First-principles data

## In_Si near the interface of an a-SiO2 layer on a-InGaZnO4 (model #2), 5.7 Å into the amorphous SiO2 from interface 1, at a site bonded to 4 O
HSE06 results
remark: one site in one model; this method missed its lab check
vertical transition level relative to the a-InGaZnO4 valence band maximum, q = 0 → -1: 2.25 eV
relaxation energy after the vertical transition from charge 0 to -1: 1.79 eV
ΔQ between the relaxed geometries of charge states 0 and -1: 4.3 amu^½ Å